Calculated properties

Calculations on C₈Br₈O₂Te₂ (No. 2) with HSE06+D3 yield a calculated lowest direct bandgap of 1.685 eV.

With PET-OMat-S (machine-learned potential), we obtain for Sn₄BiAs₂ (No. 1) an average volume per atom of 32 Å³/atom.

With MACE-MPA-0 (machine-learned potential), we obtain for Ba₃GaO (No. 221) an aggregate compressional wave velocity VP of 3.260 km/s, a S-wave velocity of the polycrystalline material of 1.841 km/s and a θD^el of 190.6 K.

With rVV10, we obtain for octafluoronaphthalene (C₁₀F₈) (at 1.5 GPa) a wavenumber of the lowest-lying optical phonon at the Brillouin zone centre (negative if imaginary) of 40.68 1/cm.

Calculations on AmBr2 (P21/c) with DFT (r2SCAN) yield an electron effective mass of 0.29 mₑ.

Calculations on lead(IV) oxide (PbO₂) (No. 141) with WC yield a near-Fermi-level density of states (DOS, window half-width ≈ 0.2 eV) of 0.546 states/eV per atom.

With DFT (r2SCAN), we obtain for BaPd₅ (No. 191) (using the BaAu₅ cell parameters) an average nearest-neighbor distance ⟨dNN⟩ of 2.919 Å and an average distance from the Pd site to the atoms in its nearest-neighbour shell of 2.857 Å.

Calculations on Zn₂BeCd₃Se₆ (No. 156) with PET-MAD-S 1.6 (machine-learned potential) (remark: without LO-TO splitting) yield a top zone-centre optical mode of 536 1/cm.

With RPA@r2SCAN, we obtain for Bi₂S₂Se (No. 166) (remark: doubtful: it includes the strain energy of another functional's geometry) a formation energy of -0.4 eV per atom.

Calculations on Co2Pd7 (P-31m) with EAM (force field) yield a GH of 59.46 GPa, a modulus of elasticity (Hill average) of 162.5 GPa, a C11 of 297.6 GPa, a C12 of 163.1 GPa, a C13 of 145.1 GPa and a C33 of 320.0 GPa.

With hybrid DFT (HSE06), we obtain for Au₂CdGeS₄ (No. 121) (using the Ag₂CdGeS₄ cell parameters) a calculated energy band gap of 0.6 eV.

With hybrid DFT (HSE06), we obtain for NbMnAl (No. 194) a near-Fermi-level density of states (DOS, window half-width ≈ 0.2 eV) of 0.436 states/eV per atom, a near-EF spin polarization of 7.23 % and a maximum local spin moment of 3.729 μ_B.

Calculations on Al₄Se₃S (No. 156) with r2SCAN+rVV10 yield a calculated lowest direct bandgap of 2.708 eV.

With DFT (r2SCAN), we obtain for Sr₄Ru₂CoNiSi₄ (No. 42) a near-Fermi-level density of states (DOS, window half-width ≈ 0.4 eV) of 0.537 states/eV per atom.

With r2SCAN+rVV10, we obtain for Pt3S2Se2Te2 (P3m1) a length of lattice vector a of 3.783 Å, a lattice parameter c of 15.68 Å, a ρ_calc of 9.080 g cm⁻³, an average nearest-neighbor distance ⟨dNN⟩ of 2.529 Å, a minimum first-shell distance around Te of 2.613 Å and a distance from tellurium to the furthest atom in its first coordination sphere of 2.630 Å.

Calculations on HfTi₅Si₄ (No. 83) with WC yield a calculated energy band gap of 0.0 eV.

With TASK, we obtain for Mn3WO6 (R-3) (-1.5% uniaxial strain along [11-20]) (remark: not the ground state) a calculated energy band gap of 1.6 eV.

With HSE06+D3, we obtain for C₁₄H₈N₂Se₃ (No. 29) (at 8 GPa) an electron effective mass of 1.67 mₑ.

Calculations on Hf2TiCrN4 (Cmmm) with DFT (PBEsol) yield an average volume per atom of 10 Å³/atom.

Calculations on Hf₂RuAl₃ (No. 194) with PET-OMat-S (machine-learned potential) yield a bulk modulus of 137 GPa.

With OFR2, we obtain for Ca4PS2Cl (I4/mmm) an average volume per atom of 23 Å³/atom.

Calculations on Ti₂PtNiGe₂ (No. 160) with MACE-MPA-0 (machine-learned potential) yield a wavenumber of the lowest-lying optical phonon at the Brillouin zone centre (negative if imaginary) of 91.63 1/cm.

With DFT (PBEsol), we obtain for Sn₅Pb₄Si (No. 8) an average volume per atom of 36 Å³/atom.

With r2SCAN+rVV10, we obtain for ScGeSbSe4 (R3m) a formation energy of -0.8 eV per atom.

With r2SCAN+D3(BJ), we obtain for C24H20ClNO2Se2 (P-1) (remark: doubtful) a hole effective mass (harmonic mean over directions) of 5.950 mₑ.

With hybrid DFT (HSE06), we obtain for Co₂CrGaO₆ (No. 146) ((0001) in-plane biaxial strain of +1.6%) a maximum local spin moment of 2.831 μ_B and a median optical transition energy of 4.727 eV.

With DFT (LDA), we obtain for a sheet of NbSnSe4 (+3% biaxial strain in its plane) a near-Fermi-level density of states (DOS, window half-width ≈ 0.2 eV) of 0.537 states/eV per atom.

With rVV10, we obtain for C₁₈H₁₀Cl₂O₂S₂ (No. 2) (at 1.5 GPa) (remark: doubtful) a hole effective mass (harmonic mean over directions) of 3.764 mₑ.

Calculations on C₆H₄BCl₃N₂Se (No. 12) with HSE06+D3(BJ) yield a calculated lowest direct bandgap of 2.527 eV.

With PET-OMat-S (machine-learned potential), we obtain for Rh₃Ni (No. 194) (remark: without LO-TO splitting) a top zone-centre optical mode of 248 1/cm.

Calculations on BaPbNCl (No. 25) (at 1.5 GPa) with hybrid DFT (HSE06) yield a near-Fermi-level density of states (DOS, window half-width ≈ 0.2 eV) of 0.175 states/eV per atom and an average Fermi velocity of 3.373 10⁵ m/s.

Calculations on Cr3PtN (P-4m2) with DFT (r2SCAN) yield a formation energy of -0.5 eV per atom.